1. B4 ZnO, vacancy-sulfur pair (V$_{\mathrm{Zn}}$–S$_{\mathrm{O}}$), charge 0, Cs symmetry: DFT-r2SCAN bond length S-O (at the defect) 1.754 Å, net spin moment 0 μB